clean molybdenum (110) surface, reaction WCl5 → WCl* + Cl* + Cl* + Cl* + Cl*, 1.12 nm² cell, gas at 10 Pa by transition-state theory on r2SCAN+rVV10 (remark: this method missed its lab check on sticking probabilities; an upper limit; no saddle was found) -> log10 of the reaction probability per impingement at T = 250 °C 0.0
clean TiN(100) surface, reaction Ru(EtCp)(NC4H4) → C11H12NRu* + H* (by C-H scission, on the surface's metal atoms; Ru(EtCp)(NC4H4) = (ethylcyclopentadienyl)(pyrrolyl)ruthenium) at a full inhibitor layer of butanethiol (bound by BuSH → C4H9S* + ½ H2; 5.6 per nm²), 1.78 nm² cell, gas at 10 Pa by transition-state theory on r2SCAN+rVV10 (remark: not checked against measurements; a structure isn't fully relaxed; from a constrained structure, not a true saddle; the inhibitors move aside, over an unknown barrier; the reference layer relaxed to a lower form; with estimated vibrations) -> log10 of the reaction probability per impingement at T = 250 °C -61.0
amorphous Al2O3 with 7.2 OH per nm², reaction [C6H5FN]* + MoCl5 → Cl* + [C6H5FN]MoCl4 at a full inhibitor layer of FC6H4NH2 (bound by FC6H4NH2 + OH* → C6H5NF* + H2O; 3.6 per nm²), 1.11 nm² cell, gas at 10 Pa by transition-state theory on rev-vdW-DF2//r2SCAN+rVV10 (remark: not checked against measurements; from a constrained structure, not a true saddle; one patch of a glass that a learned potential made; the constraint may raise the top; the slab has a lower form; with estimated vibrations) -> log10 of the reaction probability per impingement at T = 400 °C -13.2
bare W(110), reaction Hf(MeCp)2Me2 → C14H19Hf* + H* (by C-H scission; Hf(MeCp)2Me2 = dimethylbis(methylcyclopentadienyl)hafnium) at a full inhibitor layer of acetic acid (bound by AcOH → C2H3O2* + ½ H2; 7.4 per nm²), 1.48 nm² cell, gas at 10 Pa by transition-state theory on rev-vdW-DF2//r2SCAN+rVV10 (remark: not checked against measurements; from a constrained structure, not a true saddle; the inhibitors move aside, over an unknown barrier; with estimated vibrations) -> log10 of the reaction probability per impingement at T = 250 °C -49.2